compound & case & functional & remark & result \\
\hline
α-cristobalite SiO$_{2}$(101) with single silanols (one OH per surface Si) at 4.9 per nm² & reaction O-H* + Si2Cl6 → O-Si(SiCl3)Cl2* + HCl (first ligand exchange; SiCl3 = trichlorosilyl), slab model with a 1.63 nm² lateral cell & transition-state theory on HSE06-D3(BJ)//r²SCAN+rVV10 & r2SCAN+rVV10 missed its lab check on barriers & log10(rate/s⁻¹) per free site from the gas at 1 Torr, 100 °C -1.3; log10(rate/s⁻¹) per free site from the gas at 1 Torr, 200 °C -1.2; log10(rate/s⁻¹) per free site from the gas at 1 Torr, 300 °C -1.1; log10(rate/s⁻¹) per free site from the gas at 1 Torr, 400 °C -1.0; base-10 logarithm of the rate constant (s⁻¹) at 100 °C, with the adsorbed state as the initial state 2.9; base-10 logarithm of the rate constant (s⁻¹) at 200 °C, with the adsorbed state as the initial state 4.8 \\
gas-phase reaction Mo(MeCp)(CO)2(NO) → Mo(MeCp)(CO)2 + NO & - & a collision-limit estimate on ωB97M-V//PBE0-D3(BJ) & not checked against measurements; unsure, as CCSD(T) disagrees; a ground state's spin is unsure & upper-limit estimate of log10(k$_{∞}$ / s⁻¹) at T = 200 °C -14.4; upper-limit estimate of log10(k$_{∞}$ / s⁻¹) at T = 300 °C -8.5; upper-limit estimate of log10(k$_{∞}$ / s⁻¹) at T = 400 °C -4.4 \\
otherwise clean Si(001)-2×1 & reaction H* + H* → H2(g) (recombinative desorption) at the two atoms of one dimer (Si-H and C-H), 2.36 nm² cell & transition-state theory on rev-vdW-DF2//r²SCAN+rVV10 & r2SCAN+rVV10 missed its lab check on barriers & log10 of the rate constant in s⁻¹ at 400 °C -5.5; log10 of the rate constant in s⁻¹ at 600 °C -1.1; log10 of the rate constant in s⁻¹ at 800 °C 1.7; log10 of the rate constant in s⁻¹ at 1000 °C 3.6 \\
bare Ru(0001) surface versus a methylated amorphous SiO$_{2}$ surface used to model SiOCH, with 2.8 Si-CH$_{3}$ and 1.4 OH per nm² & initial uptake of bis(ethylcyclopentadienyl)ruthenium after the inhibitor thiophene (100 Pa; a layer with a one-molecule gap in each cell wherever it stays), p$_{precursor}$ = 10 Pa & transition-state theory on r²SCAN+rVV10 (no better than guessing on published processes) & this method missed its lab check on sticking probabilities; first steps on ideal surfaces, not a film's selectivity; one patch of a glass that a learned potential made; the limits are for a further step that takes 1 s or no time; the slab may have a lower form; this approach missed its lab check on selectivity; uptake on Ru(0001) may be too high; uptake on SiOCH may be too high & lower estimate of log10 of the relative uptake rate, Ru(0001) vs. SiOCH, at T = 150 °C 18.8; upper bound for the uptake rate on Ru(0001) relative to that on SiOCH, as log10, at 150 °C 22.8 \\
non-crystalline In–Ga–Zn oxide with [In]:[Ga]:[Zn] = 5:1:3 & O atom (bonded to 2 In and 1 Ga at 1.83 to 2.38 Å), quenched, defect-free, sample ID 2 & r²SCAN with semicore states & such values missed their lab check; a learned potential made the glass & nuclear quadrupole coupling constant C_Q of ¹⁷O 4.54 MHz \\
bare Co(0001) surface & ordered monolayer of the alkyne C6H10 (R-C≡CH → RCC* + ½ H2, R = butyl), 2-molecule cell, 5.44 molecules/nm² & optB88-vdW on rev-vdW-DF2 geometries & not checked against measurements; uncertain by about 0.2 μB & change in the ferromagnetic slab's spin magnetic moment on monolayer formation -1.8 μB per molecule \\
splitting of the Si–Si bond of the SiGe model cluster Si(GeH$_{3}$)$_{2}$(OH)-SiH$_{3}$ in water with OH⁻ as the etching species & microsolvated by 3 extra waters, 1 mol/L etchant, associative route & r²SCAN-D4/SMD//B3LYP-D4 & this method missed its lab check; the change with temperature is unreliable & base-10 logarithm of the per-bond Eyring rate in s⁻¹ at 80 °C and an etchant concentration of 1 mol L⁻¹ 4.1 \\
single zinc atom on free-standing graphene with a divacancy whose 4 rim atoms alternate N, O, N, ... & adsorbed state, relaxed & r²SCAN+rVV10 & - & QTAIM charge of Zn 0.74 e; Hirshfeld spin moment of Zn 0.66 μB; M$_{tot}$ 1 μB; minimum Zn–N separation 2.10 angstrom; minimum Zn–O separation 2.23 angstrom \\